DFT results

We ran HSE06@PBE on neutral antisite phosphorus on the arsenic sublattice (next to 1 Al and 3 In) in Al2As4In3P (Cm, #8) (30 atoms/cell) and found that its theoretical largest E_g near the Fermi energy is 1.202 eV and its theoretical electronic gap between occupied and empty levels is 1.202 eV.
We ran r2SCAN on the (001) surface plane of high-temperature barium germanate (thickness t = 12.8 Å) and found that its E_surf is 0.4 J/m^2.
We ran r2SCAN on the lanthanum rhodium boride LaRh3B2 (P6/mmm, #191) and found that its DOS near E_F (about ±0.4 eV) is 0.420 states/eV per atom.
We ran PET-MAD-S 1.6+D3(BJ) (machine-learned potential) on a two-dimensional (2D) nanosheet of Al6SSe3Te2 and found that its formation energy per atom is -0.7 eV/atom.
We ran PBE on a neutral oxygen vacancy defect (4-fold site) in strontium silver cadmium oxide SrAg4CdO4 (C2, #5) (30 atoms/cell) and found that its average outward displacement of the defect's nearest neighbors is -0.204 Å and its maximum host-atom displacement is 0.421 Å.
We ran r2SCAN+rVV10 on a neutral nitrogen vacancy defect (next to 1 Mg and 3 Sn) in MgSnN2 (magnesium tin nitride) (P3m1, #156) ((0001) biaxial strain ε = -2%, 36-atom cell, relative to the pure elements) (remark: doubtful: it includes the strain energy of another functional's geometry) and found that its E_f is 2.2 eV.
When HgTe (F-43m) is calculated with MACE-MPA-0 (machine-learned potential), the bulk modulus B_0 is 38 GPa. As measured, it has a bulk modulus of 43 GPa (zincblende).
When a two-dimensional (2D) nanosheet of ordered Sb2Se1.5Te1.5 (C2/m, #12) (1 ML) is calculated with PBE+D3(BJ), the E_vac − E_CBM is 4.5 eV.